Simulation summary

Cr7O12Ti (No. 1) | r²SCAN | Curie point: 206 K | molecular-field ordering temperature: 329 K | Weiss temperature: -164 K | magnon bandwidth: 230 meV | spin wave stiffness parameter Dsw: 828 meV Å² | exchange stiffness: 3.4 pJ/m
CLaMn2Si2Y (No. 8) | r²SCAN | Curie point: 513 K | molecular-field ordering temperature: 975 K
ZrTiPdIn (P4mm) | r²SCAN | Curie point: 131 K
CuFe2Sc5 (No. 140) | r²SCAN | Curie point: 418 K | molecular-field ordering temperature: 802 K | Weiss temperature: 802 K | magnon bandwidth: 319 meV
Pb2EuI6 (R-3m) | r2SCAN+U | Curie point: 3.0 K | molecular-field ordering temperature: 6.5 K | Weiss temperature: 6.5 K | magnon bandwidth: 0.72 meV
CuMgO4Rh (No. 74) | r²SCAN | Curie point: 72 K
SrNi2Cu (R-3m) | r²SCAN | Curie point: 33 K | molecular-field ordering temperature: 66 K | Weiss temperature: 66 K | magnon bandwidth: 296 meV
FeMgSc2 (No. 123) | r²SCAN | Curie point: 801 K | molecular-field ordering temperature: 1130 K | Weiss temperature: 1130 K | magnon bandwidth: 458 meV